DFT results

According to ωB97X-D3(BJ), the gas-phase insertion BBr3 + SiHCl → BBr2SiHBrCl has a Hirshfeld charge on the B in the product of 0.01 e and a Hirshfeld charge on the Si in the product of 0.24 e.